r2SCAN-D4//ωB97X-D3(BJ) predicts that the gas-phase dissociative ionization e⁻ + ScH(NHMe)2 → ScH(NHMe) + NHMe⁺ (rearranged) + 2 e⁻ (remark: not checked against measurements) has a thermochemical threshold energy at 0 K of 10.12 eV.

r2SCAN+rVV10 gives zinc blende AlN with Yb on 16.7% of the cation sites (stress-free, one quasi-random Al40Yb8N48 cell) an effective coordination number of Al of 4.0, a mean bond length of Al of 1.907 Å, an effective coordination number of Yb of 4.0, a mean bond length of Yb of 2.162 Å, an effective coordination number of N of 3.7 and a mean bond length of N of 1.925 Å.

LAK + Boltzmann transport with a constant mean free path gives LiPd2Sn (space group Fm-3m) (r2SCAN structure) (remark: not checked against measurements; the lattice has imaginary phonons at 295 K in one or more functionals) a transverse orbital magnetoresistance Δρ/ρ (averaged over three axes, with field times mean free path at 100 T nm) of 0.76 %, a transverse orbital magnetoresistance Δρ/ρ (averaged over three axes, with field times mean free path at 1000 T nm) of 21 %, a longitudinal orbital magnetoresistance Δρ/ρ (averaged over three axes, with field times mean free path at 100 T nm) of 0.13 % and a longitudinal orbital magnetoresistance Δρ/ρ (averaged over three axes, with field times mean free path at 1000 T nm) of 4.3 %.

r2SCAN+rVV10 gives one manganese atom on an unsupported 1H-WSe2 monolayer with two neighbouring columns of selenium removed (at the saddle point for penetration through the sheet) a distance from the sheet's mid-plane of 0.18 Å, a Bader charge of Mn of 0.38 e, a Hirshfeld moment of Mn of 2.90 μB, a net spin moment of 1 μB, a shortest Mn-W distance of 2.30 Å and a shortest Mn-Se distance of 2.63 Å.